Calculated properties

Q: What does DFT-HSE06 give for an N-vacancy center plus extra F in the near-interface region of the Si₃N₄/Si(001) structure (0.3 Å into the amorphous Si3N4 from interface 1) (remark: one site in one model; the defect moves or rebonds away from this site; includes a wider rearrangement of the stack; its depth differs with its charge; not checked against measurements)?
A: The F binding energy (positive if bound) relative to interstitial F 4.5 Å into amorphous Si₃N₄, Fermi level at mid-gap of Si is 3.52 eV and the binding energy of F relative to an interstitial F 4.5 Å into the amorphous Si₃N₄, E_F at the conduction-band minimum of Si (positive = bound) is 2.40 eV.